Simulation summary

intermetallic Ti2NiLi5 (space group I4/mmm), at the lattice parameters of Ti2NiZn5
functional: hybrid DFT (HSE06)
mean density of states in a window of roughly ±0.2 eV centred on EF: 0.720 states/eV per atom

intermetallic CrPtGa (space group P3m1)
functional: DFT-LDA
mean density of states in a window of roughly ±0.2 eV centred on EF: 0.757 states/eV per atom
spin polarization near the Fermi level: 18.29 %
maximum local spin moment: 3.138 μB

strontium tin iridium oxide Sr2SnIrO6 (space group C2/m)
functional: PBEsol+SOC
mean density of states in a window of roughly ±0.2 eV centred on EF: 0.435 states/eV per atom
maximum local spin moment: 0.118 μB
magnitude of the largest atomic orbital magnetic moment: 0.141 μB

Zr5S4 (space group I4/m), at 20 GPa
functional: DFT (r2SCAN)
mean density of states in a window of roughly ±0.2 eV centred on EF: 0.476 states/eV per atom